Calculated properties

PBEsol predicts that VMo2 in Cmcm has a DOS within ~0.2 eV of EF of 0.537 states/eV per atom, a Voigt–Reuss–Hill shear modulus of 103.9 GPa, an E_VRH of 274.4 GPa, a polycrystalline Poisson's ratio ν (Hill average) of 0.321, a longitudinal sound speed in the polycrystalline material of 6.509 km/s and an isotropic aggregate VS of 3.344 km/s.
rVV10 gives substitutional Te on the Se site (site 4 of 5) in Mo3VS3Se5 in P3m1 (substitution level 1/15) a DOS within ~0.4 eV of EF of 0.263 states/eV per atom, a degree of spin polarisation around EF of -21.94 %, a net spin magnetisation per cell of 2.365 Bohr magnetons and a largest on-site spin moment of 0.749 Bohr magnetons.